First-principles data

1. Cu2TlBSe4 (I-4): HSE06 (remark: doubtful: it includes the strain energy of another functional's geometry) enthalpy of mixing ΔH_mix from the I-42d end members CuBSe2 and CuTlSe2 24.61 meV per atom